rhombohedral barium lutetium oxide Ba₃Lu₄O₉ (R3, #146) by r²SCAN => high-frequency dielectric constant ε∞ 4.01, minimum optical phonon frequency at q = 0 34 cm-1, highest phonon frequency at Γ with the non-analytical term correction 685 cm-1, frequency of the softest polar mode 34 cm-1, Δn(0) 2.27
trigonal K₂Fe₂O₇B₂ (P321, #150) by HSE06, on the structure from r2SCAN+U => high-frequency dielectric constant ε∞ 2.86
cubic CoGa₂O₄ (cobalt gallate) (Fd3̄m, #227) by HSE06, on the structure from r2SCAN+U => high-frequency dielectric constant ε∞ 3.80
monoclinic Lu₂Ge₂O₇ (lutetium pyrogermanate) (C2/m, #12) by HSE06 => high-frequency dielectric constant ε∞ 3.16, minimum optical phonon frequency at q = 0 64 cm-1, highest phonon frequency at Γ with the non-analytical term correction 1037 cm-1